Calculated properties

- Mg3NiO4 (Pm-3m): r2SCAN+U+rVV10 max. atomic moment 1.64 Bohr magnetons, saturation magnetic polarisation Js 0.00 T, energetic preference for ferromagnetism over the lowest-lying alternative ordering -141 meV per magnetic atom